Simulation summary

r2SCAN+rVV10 gives bis(cyclopentadienyl)ruthenium adsorbed on a full inhibitor layer of butanethiol (bound by BuSH → C4H9S* + ½ H2; 5.7 per nm²), less one molecule per cell, on Ru(0001) (clean surface) (1.57 nm² of surface per supercell) a shortest H···H distance between the molecule and an inhibitor of 2.22 angstrom, a Ru height of the precursor above the pristine layer's top heavy atom of 1.7 angstrom and an adsorbate net charge from Bader analysis of 0.01 e.
r2SCAN+rVV10 gives tetraisopropoxohafnium adsorbed on a full inhibitor layer of acetic acid (bound by AcOH → C2H3O2* + ½ H2; 7.4 per nm²) on W(110) (clean surface) (1.48 nm² of surface per supercell) a shortest H···H distance between the molecule and an inhibitor of 2.01 angstrom, a Hf height of the precursor above the pristine layer's top heavy atom of 3.5 angstrom and an adsorbate net charge from Bader analysis of 0.00 e.
r2SCAN+rVV10 gives bis(ethylcyclopentadienyl)ruthenium adsorbed on a full inhibitor layer of 1-hexyne (bound by BuCCH → C6H9* + ½ H2; 6.1 per nm²), less one molecule per cell, on Cu(111) (clean surface) (1.48 nm² of surface per supercell) a shortest H···H distance between the molecule and an inhibitor of 1.93 angstrom, a Ru height of the precursor above the pristine layer's top heavy atom of 1.9 angstrom and an adsorbate net charge from Bader analysis of 0.01 e.
r2SCAN+rVV10 predicts that bis(ethylcyclopentadienyl)ruthenium adsorbed on a full inhibitor layer of benzotriazole (bound by benzotriazole → C6H4N3* + ½ H2; 5.0 per nm²) on clean TiN(100) (1.78 nm² of surface per supercell) has a shortest H···H distance between the molecule and an inhibitor of 2.12 angstrom, a Ru height of the precursor above the pristine layer's top heavy atom of 3.8 angstrom and an adsorbate net charge from Bader analysis of 0.01 e.